With HSE06, we obtain for the O vacancy neighboring the Zn vacancy (V_{O}–V_{Zn}) in wurtzite zinc monoxide (P63mc) (lowest formation energy configuration for each q) (remark: not checked against measurements) a relaxation volume in charge state 0 of 8.7 Å3, a biaxial strain coefficient of the formation energy, (001) plane, tensile strain positive, charge state q = 0 of -97 meV/% and a strain coefficient of the formation energy for uniaxial stress along [100], tension positive, charge state q = 0 of -27 meV/%.
Calculations on a free-standing (001) slab of tetragonal (P42/nmc) ZrO2 with 3 cation layers (indexing cell: 3.6 × 3.6 × 5.2 Å, adsorbates: none) with LDA on r2SCAN+rVV10 geometries (remark: not checked against measurements) yield a surface energy σ (mean of both faces) of 1.6 J/m^2, an E_rel (reference: bulk monoclinic P21/c) of 919.5 meV per cation, a bulk energy difference ΔE, parent phase minus monoclinic (P21/c) phase of 54.7 meV per cation and a magnitude of the vacuum-level offset between the two faces of 0.01 eV.
With rev-vdW-DF2, we obtain for a 3-layer stack of WSe2 in AbA BcB AbA stacking (sites lettered from the bottom, anions in capitals) (remark: not checked against measurements) an interlayer gap d between layers 1 and 2 from the bottom, measured between facing atomic planes of 3.183 Å and an interlayer gap d between layers 2 and 3 from the bottom, measured between facing atomic planes of 3.183 Å.
With r2SCAN+rVV10//rev-vdW-DF2, we obtain for CHOH* → COH* + H* on the Si-terminated TaSi2(10-12) surface (remark: not checked against measurements; the surface itself rearranges) a reaction energy with each species adsorbed separately of 0.01 eV.
Calculations on an F atom (bonded to Ta; accepting an H bond from O; one of 5 alike) of intact adsorbed TaF5 on hydroxyl-terminated α-Al2O3(0001) at a bridging OH coverage of 15.3 nm⁻² (coverage 0.73 × 10¹⁴ cm⁻²) with HSE06 ΔSCF on r2SCAN+rVV10 geometries (remark: not checked against measurements; a bond of the surface opens) yield a F 1s BE relative to that of F bound to Ta in TaF5 vapor (1.84 Å from the adjacent heavy atom) of -3.29 eV.
Calculations on the gas-phase reaction HfCl3(NH2) → HfCl2(NH2) + Cl with ωB97M-V//PBE0-D3(BJ) (remark: not checked against measurements) yield a BDE_298 of 508.6 kJ/mol, a ΔGr at 298 K and 1 bar of 472 kJ/mol, a ΔGr at 500 K and 1 bar of 446 kJ/mol and a ΔGr at 700 K and 1 bar of 420 kJ/mol.
Calculations on dissociative electron attachment to gas-phase IrOF yielding IrO⁻ + F with ωB97M-V//ωB97X-D3(BJ) (remark: not checked against measurements) yield a thermochemical threshold at 0 K of 3.24 eV.
With RPBE//rev-vdW-DF2, we obtain for the reaction MoCp(NH)* → Mo(Cp)* + NH* on Mo/N-terminated β-Mo2N(001) a reaction barrier measured from the adsorbed reactant of 1.04 eV.
With r2SCAN with HSE06 band edges + a polaron self-interaction correction, we obtain for Na replacing Ga (Na_{Ga}) in ordered Ga0.125Al0.875N (Cm) (ordered alloy, under the most favorable growth conditions for the defect, Δμ_Na = -0.15 eV and Δμ_Ga = -0.27 eV relative to the elemental phases) (remark: not checked against measurements) a formation energy in the -1 charge state with the Fermi level at the valence band maximum of 6.82 eV.
With r2SCAN ΔSCF, we obtain for an O atom (neighbours Ga at 1.81 Å (which has 4 O), Zn at 1.91 Å (4 O), Zn at 1.93 Å (4 O); 2.6 Å from the defect) at interstitial H (charge -1; as H on metal; nearest metals Zn at 1.6 Å, Zn at 1.8 Å, Zn at 2.8 Å, Zn at 3.2 Å and Ga at 3.3 Å) in amorphous Ga-Zn mixed oxide with a molar Ga-to-Zn ratio of 1:2 (remark: not checked against measurements; a learned potential made the glass; usually not the lowest form at this charge; includes a lasting rearrangement of the glass; without the cell's charged background, about 0.2 eV higher per unit of positive charge) an O 1s chemical shift in binding energy, referenced to the average of all O sites in the defect-free film of 0.12 eV.
With HSE06-D3(BJ)//r2SCAN+rVV10, we obtain for the reaction O-H* + Ru(EtCp)(NC4H4) → O-Ru(EtCp)* + pyrrole (Ru(EtCp)(NC4H4) = (ethylcyclopentadienyl)(pyrrolyl)ruthenium) at a full inhibitor layer of bis(dimethylamino)dimethylsilane (bound by SiMe2(NMe2)2 + H* → SiC4H12N* + C2H7N; 0.7 per nm²) on SiOCH model surface of methylated a-SiO2 (2.8 Si-CH3/nm², 1.4 OH/nm²) (surface cell area 1.45 nm²) (remark: not checked against measurements; from a constrained structure, not a true saddle; one patch of a glass that a learned potential made; the slab may have a lower form; the true top may be higher) an apparent barrier (transition state vs. separated reactants) of 0.50 eV, a barrier height measured from the adsorbed state of 1.30 eV and a transition-state destabilization by the inhibitor (positive if raised), inhibited minus uninhibited surface at their respective best sites of 0.28 eV.
With ωB97M-V//ωB97X-D3(BJ), we obtain for gas-phase cleavage of AlCl(NH3)⁺ into AlCl and NH3 with charge retention on NH3 (remark: not checked against measurements) a dissociation energy (T = 0 K) of 3.20 eV.